PBEsol run on Pu2Ni2In (space group P4/mbm), (100) surface, 7.1 Å film (remark: not the ground state) finished: average distance from each atom to its closest neighbor = 2.573 Å, separation of the film's two opposite outermost atomic planes = 5.833 Å, smallest interatomic separation = 2.418 Å
r²SCAN run on Y3Zn2Si4 (space group C2/m), (110) surface, 11.3 Å film finished: average distance from each atom to its closest neighbor = 2.558 Å, separation of the film's two opposite outermost atomic planes = 10.46 Å, smallest interatomic separation = 2.328 Å
r²SCAN run on CaMgP (100) surface (space group No. 139), t_film = 6.1 Å finished: average distance from each atom to its closest neighbor = 2.813 Å, separation of the film's two opposite outermost atomic planes = 4.808 Å, smallest interatomic separation = 2.665 Å
HSE06 run on Cs₂TlSb (010) surface (space group No. 11), t_film = 4.7 Å finished: average distance from each atom to its closest neighbor = 3.269 Å, separation of the film's two opposite outermost atomic planes = 3.802 Å, smallest interatomic separation = 2.744 Å
HSE06 run on BaCo2F6 (space group P-31m), (11-20) surface, 5.3 Å film finished: average distance from each atom to its closest neighbor = 2.021 Å, separation of the film's two opposite outermost atomic planes = 4.337 Å, smallest interatomic separation = 1.889 Å
PBEsol run on UMn₄P₂ (001) surface (space group No. 136), t_film = 8.9 Å (remark: doubtful) finished: average distance from each atom to its closest neighbor = 2.321 Å, separation of the film's two opposite outermost atomic planes = 7.328 Å, smallest interatomic separation = 2.166 Å
r²SCAN run on Ag₂Cu₃ (001) surface (space group No. 129), t_film = 16.4 Å finished: average distance from each atom to its closest neighbor = 2.592 Å, separation of the film's two opposite outermost atomic planes = 14.48 Å, smallest interatomic separation = 2.458 Å
r²SCAN run on In₂Ga₂AlN₅ (100) surface (space group No. 5), t_film = 7.4 Å finished: average distance from each atom to its closest neighbor = 1.912 Å, separation of the film's two opposite outermost atomic planes = 7.117 Å, smallest interatomic separation = 1.833 Å
HSE06 run on InGa₃BP₅ (11-20) surface (space group No. 160), t_film = 7.6 Å finished: average distance from each atom to its closest neighbor = 2.237 Å, separation of the film's two opposite outermost atomic planes = 6.862 Å, smallest interatomic separation = 1.912 Å
r²SCAN run on Mg₃Sc₄Hf (110) surface (space group No. 123), t_film = 4.5 Å finished: average distance from each atom to its closest neighbor = 2.989 Å, separation of the film's two opposite outermost atomic planes = 2.241 Å, smallest interatomic separation = 2.896 Å
r²SCAN run on La₂Rh₃Ge (10-10) surface (space group No. 194), t_film = 4.9 Å finished: average distance from each atom to its closest neighbor = 2.708 Å, separation of the film's two opposite outermost atomic planes = 3.536 Å, smallest interatomic separation = 2.581 Å
r²SCAN run on CaYSe2F (space group P4/nmm), (100) surface, 4.0 Å film finished: average distance from each atom to its closest neighbor = 2.475 Å, separation of the film's two opposite outermost atomic planes = 3.073 Å, smallest interatomic separation = 2.211 Å
PBEsol run on TlInSe, (100) film, about 11 Å thick (on the ordered crystal's own axes), with K for the outermost Tl finished: average distance from each atom to its closest neighbor = 2.933 Å, height difference Δz between the highest and lowest atoms = 8.874 Å, substituent–host NN distance in the slab = 3.112 Å
r²SCAN run on Pt₄Pd₄Bi (100) surface (space group No. 139), t_film = 8.5 Å finished: average distance from each atom to its closest neighbor = 2.713 Å, separation of the film's two opposite outermost atomic planes = 7.041 Å, smallest interatomic separation = 2.667 Å
HSE06 run on CoTeO₃ (cobalt(II) tellurite) (space group No. 62), (100) slab, t_film = 12.0 Å (remark: not the ground state) finished: average distance from each atom to its closest neighbor = 1.939 Å, separation of the film's two opposite outermost atomic planes = 10.88 Å, smallest interatomic separation = 1.887 Å
r²SCAN run on TlSe-type InGaTe2 (space group I4/mcm), (100) surface, 8.3 Å film finished: average distance from each atom to its closest neighbor = 2.820 Å, separation of the film's two opposite outermost atomic planes = 7.119 Å, smallest interatomic separation = 2.612 Å
r²SCAN+D3(BJ) run on TiMoS₄ (space group No. 8), sheet, 1L finished: average distance from each atom to its closest neighbor = 2.405 Å, height difference Δz between the highest and lowest atoms = 3.149 Å, unit-cell edge length a = 3.242 Å, length of lattice vector b = 11.29 Å
PBEsol run on Sc₃SiN, (100) film, thickness ≈ 9 Å, indices referred to the ordered cell, In substituted for the outermost Sc finished: average distance from each atom to its closest neighbor = 2.317 Å, height difference Δz between the highest and lowest atoms = 9.078 Å, substituent–host NN distance in the slab = 2.613 Å
r²SCAN+D3(BJ) run on VPtSe4 (space group C2/m), sheet, 2 layers finished: average distance from each atom to its closest neighbor = 2.451 Å, height difference Δz between the highest and lowest atoms = 9.339 Å, mean spacing of neighbouring layers = 6.028 Å
r²SCAN run on Sc4AgIn2Ga (space group R-3m), (10-10) surface, 7.0 Å film finished: average distance from each atom to its closest neighbor = 2.884 Å, separation of the film's two opposite outermost atomic planes = 6.171 Å, smallest interatomic separation = 2.739 Å
HSE06 run on Rb₄SSe (101) surface (space group No. 123), t_film = 18.0 Å finished: average distance from each atom to its closest neighbor = 3.400 Å, separation of the film's two opposite outermost atomic planes = 16.01 Å, smallest interatomic separation = 3.369 Å
r²SCAN run on RhPt₂Zn (100) surface (space group No. 139), t_film = 7.7 Å finished: average distance from each atom to its closest neighbor = 2.671 Å, separation of the film's two opposite outermost atomic planes = 5.790 Å, smallest interatomic separation = 2.649 Å
r²SCAN run on TaCu₅ (110) surface (space group No. 123), t_film = 5.7 Å finished: average distance from each atom to its closest neighbor = 2.476 Å, separation of the film's two opposite outermost atomic planes = 3.763 Å, smallest interatomic separation = 2.426 Å
PBEsol run on KHoS2 (space group R-3m), (11-20) surface, 4.0 Å film (remark: not the ground state) finished: average distance from each atom to its closest neighbor = 2.700 Å, separation of the film's two opposite outermost atomic planes = 2.312 Å, smallest interatomic separation = 2.553 Å